Computed values

orthorhombic Fe2MnNb3Ru6 in Immm, #71 was studied in hybrid DFT (HSE06), where its DOS spin polarization near E_F equals 30.66 %, its largest on-site spin moment equals 4.247 Bohr magnetons and its mixing enthalpy with respect to Fm-3m NbRu2Fe and Fm-3m NbRu2Mn equals -13.46 meV per atom.